wurtzite GaN (space group P63mc), As on N's site next to F on N's site, charge +1, spin 1/2, about C1 symmetry, nucleus: Ga with 3 N at 1.92 to 1.94 Å, 2.9 Å from the atom with the most spin / DFT-HSE06 (remark: this charge is never the stable one; the isotropic part lacks core polarization) / smallest-magnitude principal value of the ⁶⁹Ga hyperfine tensor: 292 MHz / middle principal value of A(⁶⁹Ga) by magnitude: 295 MHz / ⁶⁹Ga principal hyperfine coupling constant (largest in magnitude): 417 MHz